the gas-phase reaction BiH2(OtBu) → BiH + tBuOH was studied in transition-state theory on PBE0-D3(BJ) (remark: not checked against measurements; the products need a change of spin), where its log10 of the first-order rate coefficient at the high-pressure limit, in s⁻¹, at 200 °C equals -2.6, its log10 of the first-order rate coefficient at the high-pressure limit, in s⁻¹, at 300 °C equals 0.2 and its log10 of the first-order rate coefficient at the high-pressure limit, in s⁻¹, at 400 °C equals 2.1.
Within transition-state theory on PBE0-D3(BJ), the gas-phase reaction SbH2(OiPr) → SbH + iPrOH (remark: not checked against measurements; the products need a change of spin) is found to have a log10 of the first-order rate coefficient at the high-pressure limit, in s⁻¹, at 200 °C of -7.3, a log10 of the first-order rate coefficient at the high-pressure limit, in s⁻¹, at 300 °C of -3.7 and a log10 of the first-order rate coefficient at the high-pressure limit, in s⁻¹, at 400 °C of -1.2.
the gas-phase reaction Pb(OiPr)2 → PbH(OiPr) + Me2CO was studied in transition-state theory on r2SCAN-D4//PBE0-D3(BJ) (remark: not checked against measurements; the saddle lies below the separated products), where its log10 of the first-order rate coefficient at the high-pressure limit, in s⁻¹, at 200 °C equals 3.3, its log10 of the first-order rate coefficient at the high-pressure limit, in s⁻¹, at 300 °C equals 5.1 and its log10 of the first-order rate coefficient at the high-pressure limit, in s⁻¹, at 400 °C equals 6.4.
Within transition-state theory on ωB97M(2)//PBE0-D3(BJ), the gas-phase reaction AlH2(NHtBu) → AlH2(NH2) + Me2C=CH2 (remark: not checked against measurements) is found to have a log10 of the first-order rate coefficient at the high-pressure limit, in s⁻¹, at 200 °C of -21.7, a log10 of the first-order rate coefficient at the high-pressure limit, in s⁻¹, at 300 °C of -15.5 and a log10 of the first-order rate coefficient at the high-pressure limit, in s⁻¹, at 400 °C of -11.1.
Within transition-state theory on ωB97M-V//PBE0-D3(BJ), the gas-phase reaction Sb(NEtMe)3 → Sb(NHMe)(NEtMe)2 + C2H4 (remark: not checked against measurements) is found to have a log10 of the first-order rate coefficient at the high-pressure limit, in s⁻¹, at 200 °C of -16.0, a log10 of the first-order rate coefficient at the high-pressure limit, in s⁻¹, at 300 °C of -10.9 and a log10 of the first-order rate coefficient at the high-pressure limit, in s⁻¹, at 400 °C of -7.3.
the gas-phase reaction InH2(NEt2) → InH + HNEt2 was studied in transition-state theory on ωB97M-V//PBE0-D3(BJ) (remark: not checked against measurements), where its log10 of the first-order rate coefficient at the high-pressure limit, in s⁻¹, at 200 °C equals -9.4, its log10 of the first-order rate coefficient at the high-pressure limit, in s⁻¹, at 300 °C equals -5.4 and its log10 of the first-order rate coefficient at the high-pressure limit, in s⁻¹, at 400 °C equals -2.7.
Within transition-state theory on CCSD(T)//PBE0-D3(BJ), the gas-phase reaction HfCl3(OtBu) → HfCl3(OH) + Me2C=CH2 (remark: not checked against measurements) is found to have a log10 of the first-order rate coefficient at the high-pressure limit, in s⁻¹, at 200 °C of -10.1, a log10 of the first-order rate coefficient at the high-pressure limit, in s⁻¹, at 300 °C of -5.8 and a log10 of the first-order rate coefficient at the high-pressure limit, in s⁻¹, at 400 °C of -2.8.
Within transition-state theory on r2SCAN-D4//PBE0-D3(BJ), the gas-phase reaction Sb(NHtBu)3 → Sb(NH2)(NHtBu)2 + Me2C=CH2 (remark: not checked against measurements) is found to have a log10 of the first-order rate coefficient at the high-pressure limit, in s⁻¹, at 200 °C of -15.6, a log10 of the first-order rate coefficient at the high-pressure limit, in s⁻¹, at 300 °C of -10.6 and a log10 of the first-order rate coefficient at the high-pressure limit, in s⁻¹, at 400 °C of -7.0.
Within transition-state theory on ωB97M-V//PBE0-D3(BJ), the gas-phase reaction AlCl2(NHEt) → AlCl2(NH2) + C2H4 (remark: not checked against measurements) is found to have a log10 of the first-order rate coefficient at the high-pressure limit, in s⁻¹, at 200 °C of -22.3, a log10 of the first-order rate coefficient at the high-pressure limit, in s⁻¹, at 300 °C of -16.0 and a log10 of the first-order rate coefficient at the high-pressure limit, in s⁻¹, at 400 °C of -11.6.
the gas-phase reaction Al(tBu)3 → AlH(tBu)2 + Me2C=CH2 was studied in transition-state theory on CCSD(T)//PBE0-D3(BJ) (remark: not checked against measurements), where its log10 of the first-order rate coefficient at the high-pressure limit, in s⁻¹, at 200 °C equals -1.3, its log10 of the first-order rate coefficient at the high-pressure limit, in s⁻¹, at 300 °C equals 1.2 and its log10 of the first-order rate coefficient at the high-pressure limit, in s⁻¹, at 400 °C equals 3.0.
the gas-phase reaction InH2(iPr) → InH + C3H8 was studied in transition-state theory on r2SCAN-D4//ωB97M-V (remark: not checked against measurements; a structure keeps a stray imaginary mode; a lower saddle may have been missed), where its log10 of the first-order rate coefficient at the high-pressure limit, in s⁻¹, at 200 °C equals -9.0, its log10 of the first-order rate coefficient at the high-pressure limit, in s⁻¹, at 300 °C equals -5.1 and its log10 of the first-order rate coefficient at the high-pressure limit, in s⁻¹, at 400 °C equals -2.4.
the gas-phase reaction Te(OEt)2 → TeH(OEt) + MeCHO was studied in transition-state theory on ωB97M(2)//PBE0-D3(BJ) (remark: not checked against measurements), where its log10 of the first-order rate coefficient at the high-pressure limit, in s⁻¹, at 200 °C equals -7.7, its log10 of the first-order rate coefficient at the high-pressure limit, in s⁻¹, at 300 °C equals -4.0 and its log10 of the first-order rate coefficient at the high-pressure limit, in s⁻¹, at 400 °C equals -1.3.
Within transition-state theory on r2SCAN-D4//ωB97M-V, the gas-phase reaction MoHI3 → MoI2 + HI (remark: not checked against measurements; the products need a change of spin) is found to have a log10 of the first-order rate coefficient at the high-pressure limit, in s⁻¹, at 200 °C of -13.9, a log10 of the first-order rate coefficient at the high-pressure limit, in s⁻¹, at 300 °C of -9.0 and a log10 of the first-order rate coefficient at the high-pressure limit, in s⁻¹, at 400 °C of -5.5.
Within transition-state theory on PBE0-D3(BJ), the gas-phase reaction Nb(OEt)5 → NbH(OEt)4 + MeCHO (remark: not checked against measurements; the saddle lies below the separated products) is found to have a log10 of the first-order rate coefficient at the high-pressure limit, in s⁻¹, at 200 °C of -6.0, a log10 of the first-order rate coefficient at the high-pressure limit, in s⁻¹, at 300 °C of -2.6 and a log10 of the first-order rate coefficient at the high-pressure limit, in s⁻¹, at 400 °C of -0.2.
Within transition-state theory on CCSD(T)//PBE0-D3(BJ), the gas-phase reaction PH2(NHtBu) → PH + tBuNH2 (remark: not checked against measurements; the products need a change of spin) is found to have a log10 of the first-order rate coefficient at the high-pressure limit, in s⁻¹, at 200 °C of -12.0, a log10 of the first-order rate coefficient at the high-pressure limit, in s⁻¹, at 300 °C of -7.6 and a log10 of the first-order rate coefficient at the high-pressure limit, in s⁻¹, at 400 °C of -4.5.
the gas-phase reaction GaH2(OtBu) → GaH + tBuOH was studied in transition-state theory on r2SCAN-D4//PBE0-D3(BJ) (remark: not checked against measurements), where its log10 of the first-order rate coefficient at the high-pressure limit, in s⁻¹, at 200 °C equals -10.1, its log10 of the first-order rate coefficient at the high-pressure limit, in s⁻¹, at 300 °C equals -5.9 and its log10 of the first-order rate coefficient at the high-pressure limit, in s⁻¹, at 400 °C equals -3.0.